First-principles data

We ran TPSS on a neutral Ti-on-Hf antisite in Hf2ZrTiO8 in Cmmm (24-atom cell) and found that its theoretical widest gap near the Fermi level is 2.591 eV and its theoretical gap between filled and empty levels is 2.591 eV.
When the (10-10) face of Hf3Sb2S3 in P-62m (12.5 Å thin film) is calculated with DFT-PBE (remark: doubtful: it includes the strain energy of another functional's geometry), the surface energy is 1.0 J/m2.